Calculated properties

[r²SCAN] Ni at the coincidence interface of Ru(0001) with Ti(0001), substituting for Ru 1.0 Å from the interface plane, one solute atom per 1.01 nm², matched at 16:13 surface cells, rotated by 13.9°, Ti strained by 2.2% and 2.2% (remark: not checked against measurements; an idealized interface, with no sites tried inside the Ti): solute segregation energy, referenced to a substitutional site in bulk Ru (negative values favour segregation) = -0.30 eV